tantalum trialuminide in I4/mmm, D022 structure, in shear on (001) along [110], other stresses relaxed | PBEsol (remark: not checked against measurements; in r2SCAN an instability sets in before the peak) | shear strain (engineering) at peak stress 24.5 %
InGaZnO4 quenched into the amorphous state at 3 K ps⁻¹, Zn atom (bonded to 4 O; 2.67 Å from the defect) at an O vacancy with one H 4.4 Å away (charge +1; as H on metal; the missing O was bonded to 2 Ga and 1 Zn; the metals nearest to the vacant site are Ga at 1.8 Å, Ga at 2.0 Å, Zn at 2.7 Å, Zn at 2.9 Å and Zn at 3.2 Å) | HSE06 on r2SCAN geometries (remark: such values missed their lab check; a learned potential made the glass) | ⁶⁷Zn quadrupole coupling constant (C_Q) 31.7 MHz
Ti in P63/mmc, free-standing 1.86 nm thick (0001) film, 8 atomic layers | PBEsol on rescaled r2SCAN geometries (remark: not checked against measurements) | per-atom excess energy E_exc vs. bulk (0 K) 0.248 eV atom⁻¹ | (E − E_bulk)/A at 0 K (A the nominal surface area) 2.18 J m-2
(110)-oriented bcc V/bcc W interface, listed from the bottom up, matched at 9:8 surface cells, strained by up to 0.1%, each crystal's close-packed rows turned from the last one's by 19° | LDA + Landauer transport (remark: the same calculation in r2SCAN missed its lab check; an idealized interface; its magnetic state is unsure) | spin-up areal resistance 2.46 fΩ m² | AR_↓ 2.46 fΩ m²
the gas-phase ligand exchange RhCl(PF3)2 + SiH(CH3)3 → RhH(PF3)2 + SiCl(CH3)3 | r2SCAN-D4 on a saddle from the learned potential OrbMol-v2 (remark: not checked against measurements; DFT didn't confirm this saddle) | electronic energy of the transition state for step 1 of 2 on the singlet pathway relative to the separated reactants -106.6 kJ mol⁻¹
hydroxyl-covered monoclinic ZrO2(-111) with a bridging OH density of 4.5 × 10¹⁴ cm⁻², C atom (bonded to 3 H and C; one of 6 alike) of intact adsorbed SiH2(NHtBu)2, coverage 0.75 per nm² | r2SCAN on r2SCAN+rVV10 geometries (remark: a bond of the surface opens) | initial-state Bader charge of C (no core hole) 0.01 e | Bader charge of C with the core hole (hole charge included) -1.09 e | Bader electrons gained by the adsorbate upon core-hole creation (overestimates the charge transfer) 0.12 | spread of initial-state C 1s binding-energy shifts over like sites (maximum minus minimum) 0.46 eV
amorphous In-Ga-Zn oxide (In:Ga:Zn = 1:1:2), O atom (bonded to 1 In, 1 Ga and 2 Zn at 1.87 to 2.31 Å), defect-free, quenched sample 8 | r2SCAN (remark: such values missed their lab check; a learned potential made the glass) | nuclear quadrupole coupling constant C_Q of ¹⁷O 3.53 MHz | η_Q 0.16
Si(SiH3)(OH)2-SiH3 + HO2⁻ intermediate of aqueous Si-Si bond oxidation (cluster model of silicon), 1 further explicit water, etchant at 1 mol/L, multistep oxidation; at this point: adduct | ωB97M-V/SMD//B3LYP-D4 | Si-Si Wiberg bond order (bond to the leaving group) 0.88 | IAO-derived charge of the silicon center 1.15 e | partial charge on the leaving silicon from intrinsic atomic orbital analysis 0.26 e
gallium(III) arsenide, fluorine interstitial, charge -1 | PBEsol (partly with r2SCAN force constants) + T-matrix (remark: not checked against measurements; the defect's scattering is probably a little low; a charged defect's resonance can depend on the cell's size) | lowest-lying phonon scattering resonance frequency, phase-shift derived, sharp or broad 1.2 THz
aqueous Si-O scission with H3PO4 as the etching species (Si(OSiH3)(OH)2-OSiH3 cluster for SiO2), 1 further explicit water, etchant at 1 mol/L, associative path | ωB97M-V/SMD//B3LYP-D4 (remark: this method missed its lab check; the change with temperature is unreliable) | Gibbs free energy of activation ΔG‡ at 80 °C for the greatest climb from the reactants or any previously reached minimum 94.7 kJ mol⁻¹ | log10 of the Eyring rate constant per bond (s⁻¹) at 80 °C and 1 M etchant -1.1 | Gibbs free energy of activation ΔG‡ at 160 °C for the greatest climb from the reactants or any previously reached minimum 113.0 kJ mol⁻¹ | log10 of the Eyring rate constant per bond (s⁻¹) at 160 °C and 1 M etchant -0.7
polar o-ZrO2 co-doped with cation-site Al (3.12%) and anion-site H (1.56%), stress-free, one quasi-random Zr31AlO63H cell, uniform polarization reversal with the polar and spacer layers swapping roles | r2SCAN+rVV10 (remark: not checked against measurements) | ferroelectric switching energy barrier 40.6 meV per formula unit | ΔE(reversed − initial), same dopant site occupancy 16.8 meV per formula unit | ½ΔP on switching, c-axis component 50.3 μC cm⁻²
the reaction MoCp(CO)2(NO)* → MoCp(CO)2* + NO* on Mo(110) precovered with 11.4 O per nm², 1.75 nm² cell | harmonic transition-state theory on optB88-vdW//rev-vdW-DF2 (remark: the same calculation in rev-vdW-DF2 missed its lab check on clean surfaces' barriers; the layer has a lower arrangement that the search missed; the layer rearranges into a higher form than its reference, and a lower one may exist; may be too fast, as any rise to the separated fragments isn't counted) | log10 of the reactive sticking probability at 300 °C, assuming no blocking by the layer 0.0
indium(III) phosphide, chlorine replacing phosphorus, neutral, Cl relaxed off the site, like an interstitial beside a vacancy | r2SCAN + T-matrix and Boltzmann transport (remark: this method missed its lab check; rough, as an atom is too loosely held to be harmonic) | defect density required to reduce the lattice thermal conductivity by 10% at 300 K 4.7e+17 cm⁻³ | defect density required to reduce the lattice thermal conductivity by 50% at 300 K 1.1e+19 cm⁻³
orthorhombic antipolar HfO2 (space group No. 61, Pbca) containing uncompensated oxygen vacancies on 1.56% of the O sublattice, clamped to the polar phase's (001) plane at 0% biaxial strain, in its own lowest orientation, Hf32O63 cell | PBEsol (remark: not checked against measurements) | short lattice constant of the pseudocubic cell 4.993 angstrom | intermediate pseudocubic lattice parameter 5.017 angstrom | pseudocubic long-axis length 5.227 angstrom
HF2⁻ attack on a GeH2(SiH3)-SiH3 cluster representing SiGe with Ge–Si bond rupture in aqueous medium, 2 further explicit waters, etchant at 1 mol/L, direct path with no adduct | ωB97M-V/SMD//B3LYP-D4 (remark: this method missed its lab check) | electronic energy ΔE of the prereaction complex referenced to the free reactants -17.2 kJ mol⁻¹ | ΔE(TS) from separated reactants, Ge–F formation, Ge–Si cleavage, H transfer 116.7 kJ mol⁻¹ | electronic energy of the post-reaction complex with respect to the separated reactants -23.4 kJ mol⁻¹
amorphous HfO2 with 6.7 OH per 100 Å², then with 1.7 OH per 100 Å² replaced by Cl, recoil ejection of Hf from the surface, kick along the outward normal to the Hf atom, which has 6 Hf-O and 1 Hf-Cl bonds to the surface and lies 3.57 Å below the highest atom, 1.19 nm² cell at 0 K | r2SCAN molecular dynamics (remark: not checked against measurements; may be off, as the trajectory didn't conserve energy well; may be lower, as a weaker kick's trajectory was cut short; it passes close to another atom; a learned potential made the glass) | threshold recoil energy at which the Hf leaves as HfCl(OH)3 12.3 eV